Q: What does DFT-LDA give for Mg2SiS4 in P-3m1?
A: The formation energy is -1.24 eV atom⁻¹.